DFT (r2SCAN) run on CdZn2Sb2 (space group P-3m1) finished: ρ_calc = 6.696 g/cm^3, mean nearest-neighbour distance = 2.796 Å, a-axis length = 4.325 Å, lattice parameter c = 7.450 Å, mean bond length between the Cd site and its 6 nearest neighbours = 3.080 Å
DFT-PBE run on TaNbCo4 (space group P-6m2), -1.6% biaxial strain in the (0001) plane finished: a-axis length = 4.690 Å, lattice parameter c = 7.827 Å, ρ_calc = 11.35 g/cm^3, mean nearest-neighbour distance = 2.479 Å, distance from tantalum to the closest atom in its first coordination shell = 2.749 Å, distance from tantalum to the furthest atom in its first coordination sphere = 2.903 Å